Simulation summary

Hf(CN2)2 (P21/c) was studied in r²SCAN, where its calculated density equals 3.69 g/cm^3, its formation energy with respect to competing phases equals 42 meV atom⁻¹ and its energy of cohesion equals 6.44 eV/atom.